Task: estimate the r2SCAN meta-GGA result for Mo2CrPd8 in C2/m.
Answer: average atomic basin volume of molybdenum from Bader analysis 13.6 Å³, average atomic basin volume of chromium from Bader analysis 10.9 Å³ and average atomic basin volume of palladium from Bader analysis 15.7 Å³